DFT results

Compound & Space group & System & Method & Result \\
\hline
Mo & Im-3m & Ta randomly substituted for Mo, N_defects/N_sites = 6.0/100 & DFT (PBEsol) & minimum Ta–Ta nearest-neighbor distance 2.76 Å; smallest separation between any tantalum atom and its nearest molybdenum neighbour 2.68 Å; minimum Mo–Mo nearest-neighbor distance 2.66 Å \\
TiSi2 & Fddd & Ta randomly substituted for Ti, 11.9 defects per 100 lattice sites, i.e. 36% of the Ti sublattice & DFT (PBEsol) & minimum Ta–Ta nearest-neighbor distance 3.17 Å; smallest separation between any tantalum atom and its nearest titanium neighbour 3.18 Å; smallest separation between any tantalum atom and its nearest silicon neighbour 2.56 Å; minimum Ti–Ti nearest-neighbor distance 3.18 Å; smallest separation between any titanium atom and its nearest silicon neighbour 2.52 Å; minimum Si–Si nearest-neighbor distance 2.48 Å \\